DFT results

According to PBEsol, Th2NSbO (space group I-4m2) has a lattice constant a of 4.014 Å, a lattice constant c of 12.72 Å, a density of 9.982 g/cm³, a mean distance to the nearest neighbour of 2.568 Å and a shortest distance between two atoms of 2.348 Å. Experimentally, Th2NSbO ((Na0.25Bi0.75)2O2Cl type, I4/mmm) has a density of 9.76 g/cm³ (oxygen saturated, X-ray density).
According to r2SCAN, Pd2AuIn (space group P4/mmm) has a lattice constant a of 4.142 Å and a lattice constant c of 3.874 Å.
According to PBEsol, a (110) surface slab of Au$_{3}$Sn$_{2}$Sb (~13 Å thick, indexed on the ordered crystal's axes) has a lattice constant a of 6.836 Å, a lattice constant b of 6.947 Å, a mean distance to the nearest neighbour of 2.724 Å and a height between the outermost atoms of 11.24 Å.
According to r2SCAN, a Pd$_{\mathrm{Pt}}$ center (site 3 of 4) in WPt$_{9}$In$_{2}$ (space group No. 123) (on 1 of 18 sublattice sites) has a lattice constant a of 3.982 Å, a lattice constant c of 12.02 Å, a mean distance from the doped site to its 12 nearest neighbours of 2.855 Å and a change in volume per atom of -0.064 %.
At the r2SCAN level, TiMoCo$_{6}$ (space group No. 123) shows a lattice constant a of 3.547 Å and a lattice constant c of 7.087 Å.
According to PBEsol, a Mo$_{\mathrm{Pd}}$ center in L12 VPd$_{3}$ (on 1 of 24 sublattice sites) has a lattice constant a of 3.837 Å, a mean distance from the doped site to its 12 nearest neighbours of 2.692 Å and a change in volume per atom of 0.004 %.
According to PBEsol, Ir substituting for Mg in Mg2VO4 (space group Fd-3m) (1 in 8) has a lattice constant a of 8.353 Å, a mean distance from the doped site to its 6 nearest neighbours of 2.064 Å and a change in volume per atom of 0.912 %.
According to PBEsol, Gd2BiO2 (space group Fmmm) has a lattice constant a of 5.476 Å, a lattice constant b of 5.477 Å, a lattice constant c of 13.48 Å, a density of 9.126 g/cm³, a mean distance to the nearest neighbour of 2.503 Å and a mean distance from Gd to its 4 nearest neighbours of 2.245 Å.
At the r2SCAN level, Ga substituting for Zn (site 1 of 2) in La4Zn3Si5 (space group P-6m2) (1 in 9) shows a lattice constant a of 4.187 Å, a lattice constant c of 17.57 Å, a mean distance from the doped site to its 3 nearest neighbours of 2.440 Å and a change in volume per atom of -0.064 %.
At the r2SCAN level, a Sb$_{\mathrm{Te}}$ center (next to 4 Hg) in ordered Hg$_{0.5}$Zn$_{0.5}$Te (space group No. 156) (on 1 of 16 sublattice sites) shows a lattice constant a of 4.447 Å, a lattice constant c of 14.86 Å, a mean distance from the doped site to its 4 nearest neighbours of 2.710 Å and a change in volume per atom of -0.567 %.
According to r2SCAN, Sr6V4AsO15 (space group R3m) has a lattice constant a of 5.631 Å and a lattice constant c of 42.19 Å.
At the r2SCAN level, a Pb$_{\mathrm{In}}$ center in Ag$_{7}$In (space group No. 225) (on 1 of 4 sublattice sites) shows a lattice constant a of 8.319 Å, a mean distance from the doped site to its 12 nearest neighbours of 2.986 Å and a change in volume per atom of 1.103 %.
At the r2SCAN level, a Mo$_{\mathrm{Hf}}$ center in Hf$_{3}$N (space group No. 182) (on 1 of 18 sublattice sites) shows a lattice constant a of 5.541 Å, a lattice constant c of 5.154 Å, a mean distance from the doped site to its 2 nearest neighbours of 2.161 Å and a change in volume per atom of -1.674 %.
According to r2SCAN, GaAl$_{3}$PAs$_{3}$ (space group No. 38) has a lattice constant a of 3.976 Å, a lattice constant b of 7.953 Å and a lattice constant c of 11.25 Å.
According to r2SCAN, a Zn$_{\mathrm{In}}$ center (site 1 of 7) in In$_{7}$P$_{4}$As$_{3}$ (space group No. 160) (on 1 of 21 sublattice sites) has a lattice constant a of 4.219 Å, a lattice constant c of 72.33 Å, a mean distance from the doped site to its 4 nearest neighbours of 2.442 Å and a change in volume per atom of -1.247 %.
According to r2SCAN, a P$_{\mathrm{Bi}}$ center in NiBiTe (space group No. 156) (on 1 of 9 sublattice sites) has a lattice constant a of 3.901 Å, a lattice constant c of 5.474 Å, a mean distance from the doped site to its 3 nearest neighbours of 2.230 Å and a change in volume per atom of -0.975 %.
According to r2SCAN, MgScZr (space group No. 129) has a lattice constant a of 3.236 Å and a lattice constant c of 13.41 Å.
At the HSE06 level, Cs2ThI6 (space group P-3m1, no. 164) shows a lattice constant a of 8.619 Å, a lattice constant c of 7.150 Å, a density of 4.546 g/cm³, a mean distance to the nearest neighbour of 3.306 Å and a shortest distance between two atoms of 3.061 Å.
According to PBEsol, a Cd$_{\mathrm{Cu}}$ center in CuGa$_{3}$As$_{2}$Se$_{2}$ (space group No. 115) (on 1 of 4 sublattice sites) has a lattice constant a of 4.019 Å, a lattice constant c of 11.28 Å, a mean distance from the doped site to its 4 nearest neighbours of 2.604 Å and a change in volume per atom of 3.035 %.
At the PBEsol level, monoclinic ordered Rb$_{0.5}$K$_{0.5}$SbS$_{2}$ (space group #5) shows a lattice constant a of 8.872 Å, a lattice constant b of 9.341 Å and a lattice constant c of 6.858 Å.
According to r2SCAN, TaNbCN (space group No. 186) has a lattice constant a of 3.125 Å and a lattice constant c of 10.56 Å.
According to PBEsol, a Se$_{\mathrm{I}}$ center in AgFeI$_{4}$ (space group No. 82) (dopant: Se, 5%) (remark: not the ground state) has a lattice constant a of 6.104 Å, a lattice constant c of 11.44 Å, a mean distance from the doped site to its 2 nearest neighbours of 2.367 Å and a change in volume per atom of -3.218 %.
According to r2SCAN, CaZnGe (space group No. 194) has a lattice constant a of 4.256 Å and a lattice constant c of 8.271 Å.
According to PBEsol, an Au$_{\mathrm{Cr}}$ center in Cu3Au-type CrPt$_{3}$ (dopant: Au, 12.5%) has a lattice constant a of 3.873 Å, a mean distance from the doped site to its 12 nearest neighbours of 2.798 Å and a change in volume per atom of 0.889 %.
According to r2SCAN, MgAgInSe3 (space group Cm) has a lattice constant a of 14.12 Å, a lattice constant b of 4.251 Å, a lattice constant c of 6.069 Å, a density of 4.879 g/cm³, a mean distance to the nearest neighbour of 2.573 Å and a β of the conventional cell of 115.2 °.
According to r2SCAN, Al3P2Sb (space group P3m1) has a lattice constant a of 4.031 Å and a lattice constant c of 9.929 Å.
At the r2SCAN level, MgGa$_{2}$SnN$_{4}$ (space group No. 121) shows a lattice constant a of 4.647 Å and a lattice constant c of 9.337 Å.
According to r2SCAN, a Ti$_{\mathrm{Mo}}$ center in tetragonal SrMoO$_{4}$ (on 1 of 4 sublattice sites) has a lattice constant a of 5.419 Å, a lattice constant c of 12.01 Å, a mean distance from the doped site to its 4 nearest neighbours of 1.836 Å and a change in volume per atom of 0.503 %.
According to r2SCAN, ScIr$_{2}$In (space group No. 225) has a lattice constant a of 6.416 Å.
At the r2SCAN level, BaZnGe3 (space group I4mm) shows a lattice constant a of 4.738 Å, a lattice constant c of 10.05 Å, a density of 6.193 g/cm³, a mean distance to the nearest neighbour of 2.783 Å and a shortest distance between two atoms of 2.593 Å.
According to r2SCAN, a P$_{\mathrm{O}}$ center (next to 2 Ir) in pyrochlore Y$_{2}$Ir$_{2}$O$_{7}$ (on 1 of 28 sublattice sites) has a lattice constant a of 10.25 Å, a mean distance from the doped site to its 2 nearest neighbours of 2.102 Å and a change in volume per atom of 2.672 %.
According to r2SCAN, a Mn$_{\mathrm{Ti}}$ center in Ti$_{2}$CAs (space group No. 166) (on 1 of 14 sublattice sites) has a lattice constant a of 3.219 Å, a lattice constant c of 17.65 Å, a mean distance from the doped site to its 3 nearest neighbours of 2.056 Å and a change in volume per atom of -1.452 %.